DFT results

UAsP (No. 129) was studied in DFT (r2SCAN), where its main component V$_{zz}$ of the EFG tensor at As equals -24.6 ×10²¹ V/m², its asymmetry parameter η of the As EFG tensor equals 0.01, its unsigned quadrupole coupling constant (QCC) of As equals 185 MHz, its highest zero-field quadrupole resonance frequency of the As nuclei equals 92.5 MHz, its main component V$_{zz}$ of the EFG tensor at P equals 1.92 ×10²¹ V/m² and its asymmetry parameter η of the P EFG tensor equals 0.83. HfWSi (No. 62) was studied in DFT (r2SCAN), where its main component V$_{zz}$ of the EFG tensor at Si equals -1.42 ×10²¹ V/m² and its asymmetry parameter η of the Si EFG tensor equals 0.50. YPaSe$_4$ (No. 12) was studied in r2SCAN+rVV10, where its main component V$_{zz}$ of the EFG tensor at Y equals 2.99 ×10²¹ V/m², its asymmetry parameter η of the Y EFG tensor equals 0.02, its main component V$_{zz}$ of the EFG tensor at Pa equals 19.5 ×10²¹ V/m² and its asymmetry parameter η of the Pa EFG tensor equals 0.32. Within DFT (r2SCAN), Rb$_3$(B$_{12}$H$_{12}$)Br (No. 166) is found to have a main component V$_{zz}$ of the EFG tensor at Rb of -3.04 ×10²¹ V/m², an asymmetry parameter η of the Rb EFG tensor of 0.21, an unsigned quadrupole coupling constant (QCC) of Rb of 9.81 MHz, a highest zero-field quadrupole resonance frequency of the Rb nuclei of 4.94 MHz, a main component V$_{zz}$ of the EFG tensor at Br of -1.32 ×10²¹ V/m² and an asymmetry parameter η of the Br EFG tensor of 0.00. Within DFT (r2SCAN), LuFe2 (P63/mmc) is found to have a main component V$_{zz}$ of the EFG tensor at Lu of -1.34 ×10²¹ V/m², an asymmetry parameter η of the Lu EFG tensor of 0.00, an unsigned quadrupole coupling constant (QCC) of Lu of 113 MHz and a highest zero-field quadrupole resonance frequency of the Lu nuclei of 24.3 MHz. Within DFT (r2SCAN), Zr$_3$Ni$_4$Ge$_2$ (No. 189) is found to have a main component V$_{zz}$ of the EFG tensor at Zr of 1.96 ×10²¹ V/m², an asymmetry parameter η of the Zr EFG tensor of 0.47, an unsigned quadrupole coupling constant (QCC) of Zr of 8.32 MHz, a highest zero-field quadrupole resonance frequency of the Zr nuclei of 2.40 MHz, a main component V$_{zz}$ of the EFG tensor at Ge of -5.07 ×10²¹ V/m² and an asymmetry parameter η of the Ge EFG tensor of 0.03. Within r2SCAN+U, Ca$_3$CoAl$_4$O$_{10}$ (No. 29) is found to have a main component V$_{zz}$ of the EFG tensor at Co of -3.05 ×10²¹ V/m², an asymmetry parameter η of the Co EFG tensor of 0.41, an unsigned quadrupole coupling constant (QCC) of Co of 31.0 MHz and a highest zero-field quadrupole resonance frequency of the Co nuclei of 6.52 MHz. Within DFT (r2SCAN), Zn$_2$TiO$_4$ (No. 12) is found to have a main component V$_{zz}$ of the EFG tensor at Zn of -6.54 ×10²¹ V/m², an asymmetry parameter η of the Zn EFG tensor of 0.85, an unsigned quadrupole coupling constant (QCC) of Zn of 19.3 MHz, a highest zero-field quadrupole resonance frequency of the Zn nuclei of 5.23 MHz, a main component V$_{zz}$ of the EFG tensor at Ti of 3.86 ×10²¹ V/m² and an asymmetry parameter η of the Ti EFG tensor of 0.45.